1. a-InGaZnO4 cooled at a rate of 270 × 10¹² K/s, Ga atom (bonded to 5 O at 1.82 to 2.12 Å), defect-free, melt-quenched sample 8: DFT (r2SCAN) (remark: such values missed their lab check; a learned potential made the glass) ⁷¹Ga quadrupolar coupling constant C_Q 20.1 MHz, quadrupolar asymmetry parameter ηQ 0.78